Calculated properties

Q: What does PET-OMAD-S (machine-learned potential) give for LuAlO3 [P63/mmc] (-1% biaxial strain in the (10-10) plane)?
A: The average volume per atom is 11 Å³ per atom.

Q: What does MACE-MPA-0 (machine-learned potential) give for Mg4CdTe5 [R3m]?
A: The E_f is -0.8 eV per atom.